Computed values

Calculations on the fifth transition state in the aqueous cleavage of the Si-N bond of Si(NH2)2-NH in the ring Si(NH2)2NH(SiH2NH)3 (a cluster model of silicon nitride) by water (helped by H3PO4) (3 further explicit waters, etchant at 1 mol/L, associative path; at this point: Si-O breaks) with ωB97M-V/SMD//B3LYP-D4 yield a Wiberg bond index of the Si–N bond to the leaving group of 0.70, a q_IAO(central Si) of 1.73 e and an IAO charge q(N) of the leaving atom of -1.17 e.